compound & case & functional & remark & net Ru growth per cycle (300 °C) [atoms/nm²] & net Ru growth per cycle (400 °C) [atoms/nm²] \\
\hline
thermal ALD of Ru on Ru(0001) from Ru(C6H6)(tmm), then CH3CH2I, then H2 & doses: 10 Pa for 2 s then 100 Pa for 10 s then 100 Pa for 10 s, with 5 s purges, tmm: trimethylenemethane & a mean-field microkinetic model on rev-vdW-DF2 (worse than guessing on published processes) & this model missed its lab check; the model has no sink for the precursor's carbon, so any that stays limits growth; self-limited growth, with solid C favoured & 1.2 & 1.3 \\